dissociation of adsorbed AlH(CH<sub>3</sub>)<sub>2</sub> into adsorbed AlH(CH<sub>3</sub>) and CH<sub>3</sub> on the Al-terminated NiAl(100) surface / harmonic transition-state theory on r2SCAN+rVV10//rev-vdW-DF2 (remark: the same calculation in rev-vdW-DF2 missed its lab check on barriers; the saddle has no imaginary mode on a rigid slab) / lg(k<sub>fwd</sub>/s⁻¹) at 200 °C: 12.4 / lg(k<sub>fwd</sub>/s⁻¹) at 300 °C: 12.4 / lg(k<sub>fwd</sub>/s⁻¹) at 400 °C: 12.4 / lg(k<sub>rev</sub>/s⁻¹) at 300 °C, site-normalised, unit coverages: 6.0 / log10 γ at 300 °C, γ = reaction probability per gas-surface collision: 0.0
the reaction Ti(N(CH3)2)2Cl2* + SiI3* → Ti(N(CH3)2)2Cl* + SiClI3* on Si-terminated C49-TiSi2(021) (axes a < c < b) / rev-vdW-DF2 (remark: further bonds break past the saddle) / stretched Ti-Cl bond length in the TS geometry (bond breaking): 2.71 angstrom / d<sub>TS</sub>(Cl-Si), forming bond: 2.61 angstrom / imaginary frequency of the transition state (magnitude, rigid slab): 116 cm-1 / net adsorbate charge at the transition state from Bader analysis: -1.39 e / E<sub>ZPE</sub>(TS) − E<sub>ZPE</sub>(IS): -0.02 eV
triclinic Ge<sub>4</sub>SeS<sub>3</sub> in No. 2, Pb substitutional on Ge, ordered-alloy cell, site 2i, S coordination number 3, mean interatomic distance to these S atoms 2.44 Å / HSE06 / only thermodynamically stable charge state: 0.00 e
initially clean Ru(10-10) with 13.1 O atoms added per nm², recoil ejection of O from the surface, 0.92 nm² slab at 0 K, outermost O with 2 bonds to substrate Ru, launched at 5.101 eV along the outward normal, single run / r2SCAN molecular dynamics / ΔE<sub>pot</sub>(t = 7.35 fs): 1.89 eV / ΔE<sub>pot</sub>(t = 17.44 fs): 3.44 eV / ΔE<sub>pot</sub>(t = 32.83 fs): 4.35 eV / ΔE<sub>pot</sub>(t = 53.83 fs): 4.66 eV
gaseous Ti(NMe2)2(OH), name: bis(dimethylamido)(hydroxo)titanium / binary-encounter-Bethe (BEB) theory on G0W0 levels//ωB97X-D3(BJ) (remark: not checked against measurements) / electron-impact ionization rate constant (Maxwellian EEDF, T<sub>e</sub> = 2 eV): 1.1e-15 m³/s / electron-impact ionization rate constant (Maxwellian EEDF, T<sub>e</sub> = 3 eV): 6.8e-15 m³/s / electron-impact ionization rate constant (Maxwellian EEDF, T<sub>e</sub> = 5 eV): 3.7e-14 m³/s / electron-impact ionization rate constant (Maxwellian EEDF, T<sub>e</sub> = 10 eV): 1.7e-13 m³/s
a Si vacancy near the interface of SiO2 on Si(111), 1.5 Å into the Si from interface 2, at a site bonded to 4 Si / r²SCAN (remark: one site in one model; includes a wider rearrangement of the stack; the carrier is trapped on other atoms nearby; the same calculation in HSE06 missed its lab check) / Fermi energy relative to the Si VBM at which charge states 0 and -1 are equally stable: 0.76 eV
bare p(2×2)-reconstructed Si<sub>0.5</sub>Ge<sub>0.5</sub>(100) surface with buckled dimers, one impact of a neutral 50 eV Ar atom, incident at 55° from the normal, on a line that passes 1.65 Å from Ge at the top and 1.99 Å from Ge 1.5 Å below the top, slab at 0 K, at the moment of the greatest force on the projectile / RPBE on r2SCAN geometries (remark: not checked against measurements; one trajectory, not a mean) / E<sub>pot</sub> − E<sub>pot</sub>(slab at rest, projectile at ∞): 11.41 eV
Li solute at the Σ9(114)[1-10] STGB in bcc Mo, energetically preferred site, 0.84 nm² of boundary area per solute atom / r²SCAN / d<sub>min</sub>(Li-Mo) at the Li solute: 2.74 angstrom / Bader charge of the Li solute: 0.85 e / atomic volume of the Li solute (Voronoi): 19.8 Å³
amine-functionalized monoclinic HfO<sub>2</sub>(001) (3.8 bridging NH<sub>2</sub> per nm², 3.8 bridging OH per nm²), band of the Mo-Cl stretch of Cl bonded to Mo (mixed with the skeletal bend at Hf bonded to N and six O; one mode per cell) at the reacting site after the step N-H* + MoO2Cl2 → N-MoO2Cl* + HCl, 1.1 nm² surface cell / PBEsol (remark: such values missed their lab check in r2SCAN+rVV10; the product may have lower forms; less sure, as it couples to atoms that were held) / harmonic wavenumber: 324 cm-1
saddle point for the gas-phase ReF<sub>6</sub> + SiH<sub>2</sub>Cl<sub>2</sub> → ReClF<sub>5</sub> + SiH<sub>2</sub>ClF ligand-exchange reaction, on the S = 1/2 spin surface / ωB97X-D3(BJ) / imaginary frequency magnitude: 144 cm-1 / Hirshfeld charge of the first reactant fragment: -0.08 e / net spin population (α − β) on the first reactant moiety: 0.99
amorphous solid Mo<sub>72</sub>Si<sub>18</sub>N<sub>10</sub>, quenched from the melt / PBEsol (remark: a learned potential made the glass) / density of states at the Fermi level: 0.68 states/(eV atom)
gaseous InMe(NH2)2, name: diamido(methyl)indium / binary-encounter-Bethe (BEB) theory on G0W0 levels//ωB97X-D3(BJ) (remark: not checked against measurements) / electron-impact total ionization cross section (TICS) at 70 eV: 13.7 Å² / electron-impact total ionization cross section (TICS) at 100 eV: 13.4 Å² / electron-impact total ionization cross section (TICS) at 200 eV: 10.9 Å² / electron-impact total ionization cross section (TICS) at 500 eV: 6.61 Å² / electron-impact total ionization cross section (TICS) at 1000 eV: 4.07 Å²
Al(CH<sub>3</sub>)-covered Ir(100), supercell area of 1.19 nm² / optB88-vdW//rev-vdW-DF2 (remark: not checked against measurements) / average formation energy per adsorbate at a coverage of 0.8 nm⁻², relative to bulk Al and gas-phase CH<sub>4</sub> and H<sub>2</sub>: -2.32 eV / average formation energy per adsorbate at a coverage of 6.7 nm⁻², relative to bulk Al and gas-phase CH<sub>4</sub> and H<sub>2</sub>: -2.49 eV / average formation energy per adsorbate at a coverage of 8.4 nm⁻², relative to bulk Al and gas-phase CH<sub>4</sub> and H<sub>2</sub>: -2.22 eV / average formation energy per adsorbate at a coverage of 9.2 nm⁻², relative to bulk Al and gas-phase CH<sub>4</sub> and H<sub>2</sub>: -2.04 eV / average formation energy per adsorbate at a coverage of 10.1 nm⁻², relative to bulk Al and gas-phase CH<sub>4</sub> and H<sub>2</sub>: -1.90 eV
S diffusion along the Σ11 (113)[1-10] symmetric tilt grain boundary in fcc Ag / RPBE (remark: the same calculation in r2SCAN missed its lab check) / E<sub>seg</sub> relative to the most stable bulk Ag site (negative = bound): -0.08 eV
wurtzite Al0.67Sc0.33N with Ca on 8.33% of the cation sites and Hf on 8.33% of the cation sites, stress-free, one quasi-random Al24Sc16Hf4Ca4N48 cell, lowest unconstrained path found for polarization reversal in 48 formula units / HSE06 on r2SCAN+rVV10 geometries (remark: not checked against measurements) / energy barrier for polarization reversal: 37.6 meV per formula unit
polar orthorhombic Hf<sub>0.5</sub>Zr<sub>0.5</sub>O<sub>2</sub>(111) thin film (space group Pca2_1) with iridium (111) top and bottom electrodes shorted together, 6 cation planes thick, ordered alloy, fcc Ir strained to fit the film, abrupt single-domain model, polarization counted from cubic fluorite, with 1/2 H added for each outermost cation at its top interface, polarized away from the top interface / RPBE on r2SCAN+rVV10 geometries (remark: not checked against measurements) / internal electric field along the film normal (positive along the polarization): 0.6 MV/cm
wurtzite AlN in P63mc, Ga on Al's site next to Hf on Al's site, charge 0, spin 1/2, about C1 symmetry, nucleus: Hf with 5 N at 2.02 to 2.94 Å, part of the defect and with the most spin / PBEsol on HSE06 geometries (remark: hardly checked against measurements for such a metal; the orbital term is left out, and may be large; the isotropic part lacks core polarization) / ¹⁷⁷Hf isotropic hyperfine parameter a<sub>iso</sub>: 124 MHz / ¹⁷⁷Hf dipolar HFC A<sub>dip</sub> (A∥ = A<sub>iso</sub> + 2A_dip): 20.9 MHz
N on Si's site with added H near the interface of SiO2 on Si0.75Ge0.25(001) strained to Si, 8.1 Å deep in Si<sub>0.75</sub>Ge<sub>0.25</sub>, measured from interface 1 / HSE06 (remark: one site in one model; the passivant doesn't stay bonded at the defect; not checked against measurements) / E<sub>B</sub> for H relative to H_i 8.3 Å into Si<sub>0.75</sub>Ge<sub>0.25</sub> (E<sub>F</sub> at Si<sub>0.75</sub>Ge<sub>0.25</sub> VBM, E<sub>B</sub> > 0 bound): 1.44 eV / binding energy of H (positive for bound) referenced to the H interstitial 8.3 Å deep in Si<sub>0.75</sub>Ge<sub>0.25</sub>, E<sub>F</sub> at midgap of Si<sub>0.75</sub>Ge<sub>0.25</sub>: 2.04 eV / binding energy (positive if bound) relative to interstitial H 8.3 Å into the Si<sub>0.75</sub>Ge<sub>0.25</sub>, Fermi level at the CBM of Si<sub>0.75</sub>Ge<sub>0.25</sub>: 1.19 eV
amorphous oxide of Ga and Zn in the atomic ratio 1:2, O atom (bonded to 1 Ga and 2 Zn; 2.68 Å from the defect) at an O vacancy (charge +2; the missing O was bonded to 4 Zn; nearest metals Zn at 2.4 Å, Zn at 2.5 Å, Zn at 2.7 Å, Zn at 2.8 Å and Zn at 3.2 Å) / r²SCAN (remark: such values missed their lab check; a learned potential made the glass) / electric quadrupole coupling constant C_Q of the O-17 nucleus: 3.42 MHz / quadrupole asymmetry parameter η: 0.50
amorphous In-Ga-Zn oxide (In:Ga:Zn = 1:1:2), O atom (bonded to 3 In; 3.31 Å from the defect) at an O vacancy with one H 2.4 Å away (charge -1; as H on metal; the missing O was bonded to 1 In, 1 Ga and 2 Zn; the metals nearest to the vacant site are Zn at 1.5 Å, Zn at 1.6 Å, In at 2.0 Å, Ga at 3.0 Å and Ga at 3.6 Å) / HSE06 on r2SCAN geometries (remark: such values missed their lab check; a learned potential made the glass; it may ionize in a larger cell; metals trap two of the electrons, and in HSE06 such forms are almost never as stable as charge +1; includes a lasting rearrangement of the glass) / electric quadrupole coupling constant C_Q of the O-17 nucleus: 3.67 MHz
near-interface H interstitial at coherently strained Al<sub>0.5</sub>Ga<sub>0.5</sub>N on GaN(0001), 5.1 Å into the GaN from interface 2, the N face, (000-1), of GaN against Al0.5Ga0.5N, bonded to 1 N at charge +1, bonded to 3 Ga at charge -1, Fermi level at the VBM of GaN, against H2 molecules / HSE06 (remark: one site in one model; its depth differs with its charge; not checked against measurements) / E^f (q = +1): -0.82 eV
cubic nickel (Ni) in No. 225, vacancy-trapped phosphorus, ferromagnetic state, P–Ni coordination number 12 / RPBE / P vibrational energy ħω (lowest of three modes, frozen host lattice): 20 meV / P LVM energy (middle of 3 modes, fixed host): 20 meV / highest P vibrational frequency ħω in the rigid-lattice approximation: 20 meV
monoclinic BiSbTe<sub>3</sub> in No. 10, Re substitutional on Bi, ordered structure, atoms exchanged with the bulk elements / HSE06 (remark: an unsure finite-size correction; a hybrid suits this metal reservoir poorly; not checked against measurements) / formation energy ΔE<sub>f</sub> with the Fermi level at the center of the bandgap: 1.76 eV / energetically most favorable charge state, Fermi level halfway between VBM and CBM: 1 e / formation energy in the +1 charge state with the Fermi level at the valence band maximum: 1.44 eV / formation energy in the 0 charge state with the Fermi level at the valence band maximum: 1.89 eV
the aqueous cleavage of the Si-Si bond of Si(OH)3-SiH2SiH3 (a cluster model of silicon) by F⁻, 3 further explicit waters, etchant at 1 mol/L, associative path / ωB97M-V/C-PCM//B3LYP-D4 (remark: this method missed its lab check; the change with temperature is unreliable) / log10 of the pseudo-first-order Eyring rate constant per bond in s⁻¹ at 80 °C and 1 mol/L etchant: 5.5
clean (-111)-oriented monoclinic ZrO<sub>2</sub> surface, surface O atom (bonded to 3 Zr, and to Hf of the adsorbate; 0.3 Å below the adsorbate-free surface's top heavy atom) beside intact adsorbed HfI4, areal coverage of 0.75 per square nanometer / r2SCAN ΔSCF on r2SCAN+rVV10 geometries (remark: its lab check passed, but had no case like this) / O 1s core ionization energy (relative to the vacuum level of the surface with no adsorbate, calibrated using one experimental peak): 535.21 eV / O 1s core-level shift with respect to the substrate line: 0.07 eV / initial-state O 1s chemical shift referenced to the substrate signal: 0.12 eV / O 1s core-level shift from the substrate line (final-state part only): -0.05 eV
cubic MgZn<sub>7</sub>Se<sub>8</sub> in No. 216, Ir substitutional on Mg, ordered alloy / DD-RSH-CAM (remark: spin-orbit coupling matters here, and is left out; less sure for a partly filled d or f shell) / transition level ε(2+/+) measured from the VBM: 0.37 eV / transition level ε(2+/+) measured down from the CBM: 2.83 eV / transition level ε(+/0) measured from the VBM: 0.90 eV / transition level ε(+/0) measured down from the CBM: 2.30 eV / transition level ε(0/-) measured from the VBM: 2.76 eV / transition level ε(0/-) measured down from the CBM: 0.44 eV
TiN(111) with a complete NH monolayer at the would-be N positions, N atom (in C4H13N2Si; bonded to 2 C and Si; accepting an H bond from N; one of 2 alike) of the adsorbed product of the step N-H* + SiH(NMe2)3 → N-SiH(NMe2)2* + HNMe2, areal coverage of 1.08 per square nanometer / RPBE ΔSCF on r2SCAN+rVV10 geometries (remark: not checked against measurements; an idealized termination; the product may have lower forms; the hole is probably overscreened in this small cell) / E<sub>B</sub>(N 1s) + Φ(adsorbate-free surface) − E<sub>B</sub>(N 1s, N bonded to 2 C and Si in gas-phase SiH(NMe2)3): -1.86 eV
α-cristobalite SiO<sub>2</sub>(101) with a single-silanol density of 4.9 nm⁻², band of the wag of OH2 bonded to Mg (mixed with the rock of OH2 bonded to Mg; skeletal bend at Si bonded to four O; one mode per cell) at the reacting site before the step Mg-O-H* + Hf(NMe2)4 → Mg-O-Hf(NMe2)3* + HNMe2 (earlier: MgCp2 binds at O-H and loses Cp as CpH, then H2O replaces the grafted group's Cp with OH, releasing CpH), 1.6 nm² surface cell / rev-vdW-DF2 (remark: such values missed their lab check in r2SCAN+rVV10; other bonds also changed, which the equation doesn't show) / harmonic wavenumber: 843 cm-1
amorphous oxide of Ga and Zn in the atomic ratio 1:5, Zn atom (bonded to 4 O; 3.61 Å from the defect) (the higher in shift of 2 such) at an O vacancy holding one H (charge -1; as H on metal; the missing O was bonded to 4 Zn; nearest metals Zn at 1.9 Å, Zn at 2.0 Å, Zn at 2.1 Å, Zn at 2.2 Å and Zn at 3.4 Å) / r²SCAN (remark: not checked against measurements; a learned potential made the glass; it may ionize in a larger cell; metals trap two of the electrons, and in HSE06 such forms are almost never as stable as charge +1; without the cell's charged background, about 0.2 eV higher per unit of positive charge; with the core hole its sign may differ) / initial-state chemical shift of the Zn 1s binding energy from its mean in the defect-free film: -0.01 eV / initial-state chemical shift of the Zn 1s XPS binding energy from the same atom's defect-free value: -0.07 eV
gaseous YCl2(SMe), name: dichloro(methanethiolato)yttrium / binary-encounter-Bethe (BEB) theory on G0W0 levels//ωB97X-D3(BJ) (remark: not checked against measurements) / electron-impact total ionization cross section (TICS) at 70 eV: 18.6 Å² / electron-impact total ionization cross section (TICS) at 100 eV: 17.6 Å² / electron-impact total ionization cross section (TICS) at 200 eV: 13.4 Å² / electron-impact total ionization cross section (TICS) at 500 eV: 7.64 Å² / electron-impact total ionization cross section (TICS) at 1000 eV: 4.57 Å²
clean (111) surface of copper, C atom (in a molecule with no bond to the surface; bonded to 3 H and C; one of 3 alike) of intact adsorbed NEt3, areal coverage of 1.14 per square nanometer / PBEsol ΔSCF on r2SCAN+rVV10 geometries (remark: not checked against measurements; the hole is probably overscreened in this small cell; a charge-transfer final state, so the main line may lie higher) / core-level C 1s binding-energy shift (relative to C bonded to 3 H and C in gaseous NEt3, after adding the adsorbate-free surface's work function): -0.60 eV
O dangling bond (backed by two Hf) with F in place of the O near the interface of amorphous HfO2 on monolayer MoS2, depth in a-HfO<sub>2</sub> = 1.4 Å, relative to interface 2 / HISS (remark: one site in one model; not checked against measurements) / passivation reaction energy (negative if exothermic) exchanging atoms with F2 molecules and O2 molecules (Fermi level at mid-gap of monolayer MoS2): -3.18 eV